DFT results

Q: What does DFT-PBEsol give for Al3ZnNi4La2 (P-4m2, tetragonal)?
A: The volume is 17.1 Å³ per atom.

Q: What does DFT (LDA) give for silicon diselenide (SiSe2) (P-3m1, trigonal) (+2.25% biaxial strain in (0001), no Poisson relaxation)?
A: The mean electron effective mass is 0.29 electron masses.

Q: What does DFT (LDA) give for ZnMg2O3 (I4/mmm, tetragonal) (-0.5% equibiaxial strain in (100)) (remark: doubtful)?
A: The hole mass (harmonic mean over directions) is 0.803 m_e.

Task: estimate the DFT-PBEsol result for HgZnSi2P4 (I-4, tetragonal).
Answer: density 4.688 g/cm³, mean distance to the nearest neighbour 2.298 Å, lattice constant a 5.476 Å, lattice constant c 10.54 Å and mean distance from the Zn site to its 4 nearest neighbours 2.367 Å